[r²SCAN] am-InGaZnO4, Zn atom (bonded to 4 O; 3.43 Å from the defect) at an O vacancy holding one H (charge +1; as H on metal; the missing O was bonded to 1 In and 3 Zn; nearest metals Zn at 1.8 Å, Zn at 2.0 Å, In at 2.2 Å, Zn at 2.6 Å and Ga at 3.3 Å) (remark: not checked against measurements; a learned potential made the glass; without the cell's charged background, about 0.2 eV higher per unit of positive charge; with the core hole its sign may differ): initial-state Zn 1s binding-energy shift (relative to its element's mean in the defect-free film) = 0.26 eV, initial-state Zn 1s binding-energy shift (relative to the same atom without the defect) = 0.05 eV